Simulation summary

crystal & symmetry & functional & remark & highest-frequency Γ mode without LO–TO splitting [cm-1] \\
\hline
IrRh2Al3 & P4/mmm, No. 123 & HSE & without LO-TO splitting & 435 \\